First-principles data

MgLa2CoCd (space group #123) / mBEEF / average volume per atom: 26.8 Å3/atom
Sn2In2Te5 (space group #164), P-3m1 ordered phase, 0% dissimilar pairs / rMS-RPBEl / mean density of states in a window of roughly ±0.4 eV centred on E_F: 0.376 states/eV per atom